compound, space group, method, density of states within about 0.2 eV of the Fermi energy [states/eV per atom], ⟨vF⟩ [10⁵ m/s]
SrGa2 (strontium digallide), "P6/mmm, #191", RPBE, 0.458, 5.254